First-principles data

With MACE-MPA-0 (machine-learned potential), we obtain for a neutral Fe vacancy (next to 6 Fe and 8 Ti) in Al1 Fe5 Ti4 (#123) (40-atom supercell, referenced to the pure elements) a formation energy of 1.9 eV.

Calculations on a neutral As vacancy (site 5 of 7) in Al4 As7 In4 P1 (#160) (48-atom supercell, referenced to the pure elements) with HSE06 (remark: doubtful: it includes the strain energy of another functional's geometry) yield a formation energy of 2.9 eV.

Calculations on a neutral As vacancy (site 2 of 5) in Ga6Al2P3As5 (Pm) (32-atom cell, from the pure elements) with r²SCAN+D3(BJ) yield a formation energy of 4.1 eV.

With PET-OMat-S (machine-learned potential), we obtain for neutral Sn on the Mg site (site 3 of 5) in In1 Mg12 Sn3 (#123) (32-atom supercell, referenced to the pure elements) a formation energy of 0.1 eV.

With WC, we obtain for a neutral Ga vacancy (site 2 of 8) in ordered GaP<sub>0.875</sub>As<sub>0.125</sub> (#156) (48-atom supercell, referenced to the pure elements) (remark: doubtful: it includes the strain energy of another functional's geometry) a formation energy of 4.2 eV.

Calculations on a neutral Mg vacancy (site 2 of 5) in In3 Mg12 Pd1 (#123) (32-atom supercell, referenced to the pure elements) with PBEsol yield a formation energy of 0.8 eV.

Calculations on a neutral Fe vacancy (site 2 of 6) in Fe14GaGe (Cmmm) (32-atom cell, from the pure elements) with PBEsol yield a formation energy of 2.4 eV.

With HSE06, we obtain for the neutral Na self-interstitial in As2 In1 K2 Na1 (#15) (24-atom supercell, referenced to the pure elements) (remark: doubtful: it includes the strain energy of another functional's geometry) a formation energy of 1.3 eV.